When PtRh6Mo2 (space group C2/m) is calculated with DFT (r2SCAN), the shortest Mo–Rh bond length is 2.63 Å and the shortest Rh–Pt bond length is 2.70 Å.
We ran r2SCAN+rVV10 on TcRb2Br5Cl (space group I4mm) and found that its shortest Tc–Cl bond length is 2.37 Å, its shortest Tc–Br bond length is 2.51 Å and its shortest Rb–Br bond length is 3.65 Å.
We ran DFT (r2SCAN) on Pt4Sr2As3 (space group I-4m2) and found that its shortest Pt–As bond length is 2.42 Å and its shortest Sr–As bond length is 3.25 Å.
We ran DFT (r2SCAN) on GaSc2YC (space group P4/mmm) and found that its shortest Sc–C bond length is 2.25 Å, its shortest Y–C bond length is 2.40 Å and its shortest Y–Ga bond length is 3.19 Å.
When Cs2BiPaO6 (space group Fm-3m) is calculated with DFT (r2SCAN), the shortest Bi–O bond length is 2.17 Å, the shortest Pa–O bond length is 2.19 Å and the shortest Cs–O bond length is 3.08 Å.
When Sr2Au3Bi (space group Fmmm) is calculated with DFT (r2SCAN), the closest Au–Au contact distance is 2.74 Å, the shortest Au–Bi bond length is 2.83 Å and the shortest Sr–Au bond length is 3.34 Å.
We ran r2SCAN+rVV10 on KLiPaS3 (space group P21/m) and found that its shortest Li–S bond length is 2.41 Å, its shortest Pa–S bond length is 2.65 Å and its shortest K–S bond length is 3.29 Å.
We ran DFT (r2SCAN) on Ti3Zn2Al4 (space group C2/m) and found that its shortest Zn–Al bond length is 2.44 Å, its shortest Ti–Zn bond length is 2.84 Å and its shortest Ti–Al bond length is 2.85 Å.